When a surface Zr atom (bonded to 7 O; 1.5 Å below the adsorbate-free surface's top heavy atom) beside reacted benzotriazole (split into C6H4N3 (on Zr) and H (on O)) on hydroxylated (-111) surface of monoclinic ZrO2 with 4.5 bridging OH groups per nm² (coverage 0.75 per nm²) is calculated with r2SCAN+rVV10 (remark: other products may be lower), the shortest bond length Zr-O is 2.06 Å and the longest bond length Zr-O is 2.32 Å.